{"formula": "ZrCuGa", "sg": "F-43m", "case": "(110) surface, 12.5 Å film", "xc": "HSE06", "calculated band gap [eV]": 0.00}